DFT results

[HSEsol+SOC] rhombohedral NaScCu₂Cl₆ (space group R3̄, no. 148): calculated VBM–CBM gap = 3.63 eV
[r2SCAN+D3(BJ)-ATM] orthorhombic TaWMo₂ (space group Cmmm, no. 65): calculated VBM–CBM gap = 0.00 eV
[HISS] orthorhombic LaIBr₂ (space group Cmc2₁, no. 36), +2% strain along the [100] axis, no transverse cell relaxation: calculated VBM–CBM gap = 4.08 eV
[mBEEF] monoclinic LaAlSeS (space group Pm, no. 6): calculated VBM–CBM gap = 1.27 eV
[DFT (PBEsol)] monoclinic FrK₂I₂Br (space group Cm, no. 8): calculated VBM–CBM gap = 3.62 eV
[hybrid DFT (HSE06)] rhombohedral Ba₃CaSi₈ (space group R32, no. 155): calculated VBM–CBM gap = 0.22 eV
[DD-RSH-CAM] monoclinic SrGe₂Br₆ (space group C2/m, no. 12): calculated VBM–CBM gap = 4.02 eV
[hybrid DFT (HSE06)] rhombohedral CdGa₄P₄Se (space group R3m, no. 160), lattice parameters set to CdAl₄P₄Se values: calculated VBM–CBM gap = 2.11 eV
[r2SCAN+SOC] trigonal SrZrPt₂Zn₂ (space group P3̄m1, no. 164): calculated VBM–CBM gap = 0.00 eV
[DSH] tetragonal lithium aluminum disulfide (space group I4̄2d, no. 122): calculated VBM–CBM gap = 5.54 eV
[GW (G0W0 from HSE06)] Al4NAs2Sb (space group I-4): calculated VBM–CBM gap = 1.04 eV
[DFT (LDA)] rhombohedral ScAlN₂ (space group R3̄m, no. 166): calculated VBM–CBM gap = 0.37 eV